Boltzmann equation in r2SCAN, with Hg's mass set to 112.4 gives HgMgSe₂ in I-42d (temperature: 300, mass of: Hg, mass: 112.4) an orientation-averaged phonon thermal conductivity at 300 K from the Boltzmann transport equation using r²SCAN and a modified mass for one element of 1.03 W/(m·K), a maximum directional κ_L at 300 K from the r2SCAN phonon Boltzmann transport equation with one element's mass modified of 1.12 W/(m·K), a lowest directional κ_L at 300 K (r2SCAN, phonon BTE, mass of one element altered) of 0.98 W/(m·K), a ratio of maximum to minimum directional lattice thermal conductivity at 300 K from the Boltzmann transport equation with r2SCAN and an altered atomic mass for one element of 1.14, a κ_lat (avg., isotopically pure, 300 K, r2SCAN-BTE, mass of one element modified) of 1.04 W/(m·K) and a r²SCAN BTE mode-averaged phonon linewidth normalized by frequency at 300 K with mass substitution on one element of 4.52 %.
r²SCAN gives Ni₅Ba₂Si₄ in C2/m an Allen-Dynes logarithmic average frequency ω_ln calculated with the r2SCAN functional of 7.5 meV, a clean-limit London penetration depth (r2SCAN) of 82 nm, a r2SCAN superconducting coherence length in the clean limit of 284 nm, a r2SCAN superconducting gap anisotropy on the Fermi surface of 107 % and an electron–phonon coupling constant times mean square phonon energy in r2SCAN of 146 meV².
r2SCAN+DMFT at 600 K with J = 1.1 eV and a fixed double counting gives WFeB in Pnma (j: 1.1, double counting: fixed, bands: r2scan, kelvin: 600) a relative change in ρ at one-tenth of the assumed scattering rate of 18 % and a paramagnetic-state electron thermal conductivity at 600 K from dynamical mean-field theory of 12.5 W/(m·K).
r²SCAN predicts that the (010) surface of Cs3AuGe4 in Pmmn has a surface energy of 0.21 J m⁻².
r2SCAN+U predicts that Fe₂O₅Te in P2₁/c has a mass per unit volume of 5.25 g/cc and a decomposition energy (negative if stable) of 1 meV per atom.
r²SCAN predicts that HfSe₂S in P2₁/m (carriers: holes, per-atom: 0.05) has a SC transition temperature (r2SCAN, hole-doped, 0.05 h⁺/atom) of 6.4 K, a r2SCAN superconducting transition temperature from anisotropic theory with 0.05 holes per atom of 6.5 K, a r2SCAN electron-phonon coupling constant λ at a doping of 0.05 holes per atom of 0.97 and a logarithmic average phonon frequency ω_log at 0.05 holes per atom in r2SCAN of 8.3 meV.
r²SCAN predicts that the (211) surface of SrBi3 in Pm-3m has a surface energy of 0.45 J m⁻².
r2SCAN+rVV10 predicts that Te₃Se in C2/m has a bulk modulus K of 51 GPa.
r2SCAN+DMFT at 600 K with a fixed double counting predicts that Co₇Ti in Fm-3m (remark: with mostly assumed scattering) has a paramagnetic-state electron thermal conductivity at 600 K from dynamical mean-field theory of 47.5 W/(m·K).
r²SCAN gives the (10-12) facet of LaSiO₃F in P-62c a surface energy of 1.10 J m⁻².
r2SCAN, of the electrons alone, at long wavelengths predicts that CuBiTe₂ in Pnma has a linear birefringence of 0.634 and a RI of 4.419.
r²SCAN gives Pd5Ga3 in Pbam a net spin moment of 0.00 Bohr magnetons per atom.
r²SCAN gives the (11-20) facet of Ag₃Se₄Cl in R3m a surface energy of 0.30 J m⁻².
r²SCAN gives Hf2Ge in I4/mcm an enthalpy of formation of -0.72 eV/atom.
r²SCAN gives PbSb2O6 in P-31m a mass per unit volume of 6.85 g/cc, a decomposition energy (negative if stable) of -82 meV per atom and an E_coh of 4.32 eV/atom.
r²SCAN predicts that In₄NiCa in Cmcm has a degree of current spin polarization (negative when minority-spin dominated) of 0.00 %, a minimum plasma frequency over all directions of 4.05 eV, a max. eigenvalue of the ω_p tensor of 5.93 eV, a ρλ product of 16.5 10⁻¹⁶ Ω m², a (ρλ)_min (best transport axis) of 12.5 10⁻¹⁶ Ω m² and a worst-axis ρλ product of 22.8 10⁻¹⁶ Ω m².